Simulation summary

* PdIn2 (I4/mcm), -0.8% biaxial strain in the (100) plane: r2SCAN+rVV10+SOC density of states within about 0.2 eV of the Fermi energy 0.358 states/eV per atom
* rock-salt hafnium(III) nitride (#225), (111) biaxial strain, ε_∥ = +2%, ε_⊥ = 0: PET-OMat-S (machine-learned potential) ΔE vs. the undeformed cell 16.17 meV per atom, average in-plane normal stress (+ tensile, − compressive) 10.61 GPa
* La3ZnIn2 (#123): MS-B86bl formation energy per atom -0.5 eV per atom
* ZrVO4 (#7): HISS volume 11 Å^3/atom